Simulation summary

According to r2SCAN+SOC, a neutral vacant La site in LaY₅Al₄ (P4/mmm, tetragonal) (40-atom cell) has a density of states within about 0.4 eV of the Fermi level of 0.663 states/eV per atom.

According to DFT-PBEsol, Au₂Ag₇InSn₂ (P3m1, trigonal) has a density of states within about 0.4 eV of the Fermi level of 0.296 states/eV per atom.

According to DFT-PBEsol, HfPTe (C2/m, monoclinic) has a density of states within about 0.4 eV of the Fermi level of 0.150 states/eV per atom.

At the HSEsol level, Hf₂TiNi₄Ge₄ (Immm, orthorhombic) shows a density of states within about 0.4 eV of the Fermi level of 0.266 states/eV per atom.

At the DFT-PBEsol level, a neutral vacant Si site in Zr₂ZnSi (Amm2, orthorhombic) (28-atom cell) shows a density of states within about 0.4 eV of the Fermi level of 0.790 states/eV per atom.

According to DFT-r2SCAN, a Zn-for-Co substitution in Co₈PdS₈ (I4/mmm, tetragonal) (1 in 16) has a density of states within about 0.4 eV of the Fermi level of 0.577 states/eV per atom.

At the DFT-HSE06 level, ZrTi₅C₆ (P4/mmm, tetragonal) shows a density of states within about 0.4 eV of the Fermi level of 0.105 states/eV per atom.

According to DFT (LDA), Au₄AgCu₂ (Pbam, orthorhombic) has a density of states within about 0.4 eV of the Fermi level of 0.307 states/eV per atom.

According to r2SCAN+D3(BJ), arsenic(II) sulfide (C2/m, monoclinic) (remark: doubtful: it relaxed to a cell whose proportions differ from the given one's by over 8%) has a density of states within about 0.4 eV of the Fermi level of 0.039 states/eV per atom.

According to DFT-r2SCAN, a Mo-for-Ti substitution (next to 8 Al and 4 Ti) in Ti₃InAl₂ (P4/mmm, tetragonal) (1 in 12) has a density of states within about 0.4 eV of the Fermi level of 0.716 states/eV per atom.

According to r2SCAN-L, C substituting for N in CaLa2SnN (P2/m) (1 in 6) has a density of states within about 0.4 eV of the Fermi level of 0.438 states/eV per atom.

At the DFT-PBEsol level, ZrNi₃Zn₂ (P-3m1, trigonal) shows a density of states within about 0.4 eV of the Fermi level of 0.639 states/eV per atom.